With r2SCAN, we obtain for Na4Co5S10 in C2/m, monoclinic a largest atom-resolved magnetic moment of 0.05 μ_B, a saturation magnetization of 0.03 T, a modulus of the electron spin polarization P(EF) of 41 % and a min(E_non-FM) − EFM of 2 meV per magnetic atom.
Calculations on CaV4O9 in P4/n with r2SCAN+U (remark: the magnetic order is undecided) yield a largest atom-resolved magnetic moment of 0.70 μ_B, a saturation magnetization of 0.00 T and a min(E_non-FM) − EFM of -3 meV per magnetic atom.